Computed values

compound  symmetry  method  remark  calculated onset energy in excess of the band gap Eg [eV]  energy at which direct absorption first reaches 10 per micrometre [eV]  direct absorption coefficient at 589 nm [per μm]  η_max of an ideal 0.5 μm thick solar cell (direct transitions only) [%]
MgTi2O4  P1, no. 1  r2SCAN+U shifted to the HSE06 gap  -  0.28  2.36  3.2  22.2
PaOCl  C2/m, no. 12  r2SCAN+rVV10 shifted to the HSE06 gap  -  0.05  1.25  42  31.4
RuSe2Br6  C2/m  r2SCAN+rVV10 shifted to the HSE06 gap  -  0.35  2.61  0.00  13.7
Tl2NpI2Cl4  C2/m, no. 12  r2SCAN+rVV10 shifted to the HSE06 gap  -  0.29  4.36  0.00  7.3
TlCmTe2  R-3m, no. 166  r2SCAN+rVV10 shifted to the HSE06 gap  -  0.82  2.27  4.5  13.5
SrBeHf2N4  Cmcm, no. 63  r2SCAN shifted to the HSE06 gap  -  0.84  3.07  0.033  9.2
Rb2TiSeS2  P-1  r2SCAN+rVV10 shifted to the HSE06 gap  -  0.09  3.29  0.00  11.9
CsVH2Br8  P-1, no. 2  r2SCAN+rVV10 shifted to the HSE06 gap  -  0.03  1.45  29  32.5
Cs2Mg2BiSb  P4mm, no. 99  r2SCAN+rVV10 shifted to the HSE06 gap  -  0.50  2.49  4.5  20.3
CaLuCuSe2S  Cmcm, no. 63  r2SCAN shifted to the HSE06 gap  -  0.82  3.63  0.00  7.6
Li3Ce2TiSe6  C2/m, no. 12  r2SCAN shifted to the HSE06 gap  -  0.29  4.11  0.00  10.4
Tl3CeU2Se6  C2/m  r2SCAN+rVV10 shifted to the HSE06 gap  -  0.04  1.62  16  31.5
Rh2Te2IBr  Cm, no. 8  r2SCAN+rVV10 shifted to the HSE06 gap  -  0.23  1.83  26  27.3
Pr4SmN5  I4, no. 79  r2SCAN shifted to the HSE06 gap  4f levels left out  0.01  1.32  26  22.6
BaAgSeBr  R-3m, no. 166  r2SCAN+rVV10 shifted to the HSE06 gap  -  0.01  3.41  0.00  12.3
KNaAg2Se2  P-3m1, no. 164  r2SCAN+rVV10 shifted to the HSE06 gap  -  0.01  2.25  8.2  30.7
LuYN2  R-3m  r2SCAN shifted to the HSE06 gap  -  0.60  1.68  19  16.3
CmHTe  P-6m2, no. 187  r2SCAN shifted to the HSE06 gap  -  0.31  2.88  0.00  10.4
Ba2GaTiSe5  Cmc21, no. 36  r2SCAN+rVV10 shifted to the HSE06 gap  -  0.21  3.05  4.9  17.9
LaCeBr5  P21/m  r2SCAN+U shifted to the HSE06 gap  -  0.49  1.54  11  18.0
Ba4LaRu3O12  C2/m, no. 12  r2SCAN shifted to the HSE06 gap  -  0.11  2.13  9.3  27.1
Mg3Sc2UN6  C2/m, no. 12  r2SCAN shifted to the HSE06 gap  -  0.18  3.72  0.00  5.7
BaMn2Fe4O11  Cc, no. 9  r2SCAN+U shifted to the HSE06 gap  -  0.30  3.32  0.00  7.7
Rb2NiCrS4  Fddd, no. 70  r2SCAN+rVV10 shifted to the HSE06 gap  -  0.26  1.90  11  24.7
Ti2Co2BiSb  Pm, no. 6  r2SCAN shifted to the HSE06 gap  -  0.60  2.00  34  17.5
Ag2CuBr3  P3m1, no. 156  r2SCAN+rVV10 shifted to the HSE06 gap  -  0.03  3.94  2.1  22.1
Ba3Ti3O8  P-1  r2SCAN+U shifted to the HSE06 gap  -  0.52  1.41  17  16.2
LaCrTe3  Pnma, no. 62  r2SCAN+rVV10 shifted to the HSE06 gap  -  0.04  0.97  35  7.0
K3Y3PaS8  R-3m  r2SCAN+rVV10 shifted to the HSE06 gap  -  0.20  4.68  3.1  16.4
TlAgHgS2  C2/m, no. 12  r2SCAN+rVV10 shifted to the HSE06 gap  -  0.29  2.11  9.9  23.8
ZrHSeBr  R3m, no. 160  r2SCAN+rVV10 shifted to the HSE06 gap  -  0.26  2.77  0.00  7.5
RbAu2As  Cmcm, no. 63  r2SCAN+rVV10 shifted to the HSE06 gap  -  0.27  2.05  12  23.1